{"formula": "Si(100)-2×1 fully covered by F-Si-Si-F dimers", "case": "one impact of a neutral 35 eV Ar atom, incident along the normal, on a line that passes 1.31 Å from Si 2.5 Å below the top and 0.63 Å from Si 3.9 Å below the top, slab at 0 K, depths below the host's highest atom, negative above it", "xc": "r2SCAN molecular dynamics", "remark": "one trajectory, not a mean", "ΔPE at 1 fs [eV]": -0.01, "ΔPE at 6 fs [eV]": 0.07, "ΔPE at 11 fs [eV]": 0.49, "ΔPE at 16.1 fs [eV]": 1.27, "ΔPE at 21.2 fs [eV]": 1.44, "ΔPE at 26.3 fs [eV]": 1.16}
{"formula": "tungsten (110) (clean starting surface, added fluorine coverage 10.6 nm⁻²)", "case": "recoil ejection of F from the surface, 0.85 nm² slab at 0 K, outermost F with 2 bonds to substrate W, launched at 5.636 eV along the outward normal, single run", "xc": "r2SCAN molecular dynamics", "ΔPE at 7.4 fs [eV]": 1.23, "ΔPE at 16.26 fs [eV]": 2.83, "ΔPE at 25.55 fs [eV]": 3.80, "ΔPE at 39.61 fs [eV]": 4.40, "ΔPE at 56.31 fs [eV]": 4.57}